Calculated properties

Crystal, Space group, System, Theory, Remark, Result
SiGe₄C₇, "Cm, #8", -, PBEsol, doubtful: the cell and its end members may not have kept one structure, mixing enthalpy with respect to Cm Si₅C₇ and Cm Ge₅C₇ 90.86 meV/atom
ordered SnS₁.₅Te₀.₅, "Ima2, #46", "neutral V_S (site 2 of 2), 24-atom supercell", r²SCAN, "doubtful: the average over energy may be far from the value at the Fermi level itself, and can even change the other way", DOS within ~0.4 eV of EF 0.121 states/eV per atom
Pt5NiSi3, Amm2, "(010) surface, 22.5 Å film", r²SCAN, -, DOS within ~0.2 eV of EF 0.219 states/eV per atom
CuInSe₂ (11-20) surface, "R3m, #160", 8.2-Å-thick slab, PET-OMat-S (machine-learned potential), -, surface energy 0.28 J/m^2
MgZnGeS₄, "Imma, #74", -, HSE06+D3(BJ), -, calculated electronic band gap 0.91 eV
GeSiN₂S, "Cm, #8", -, WC, doubtful: it includes the strain energy of another functional's geometry, formation energy per atom -0.55 eV per atom
Ta₂O₅ (100) surface, "Cmmm, #65", 9.7-Å-thick slab, PBEsol, doubtful: it includes the strain energy of another functional's geometry, surface energy 0.85 J/m^2
Ga₂AlNP₂ (100) surface, "Imm2, #44", 7.3-Å-thick slab, PET-MAD-S 1.6 (machine-learned potential), -, surface energy 0.91 J/m^2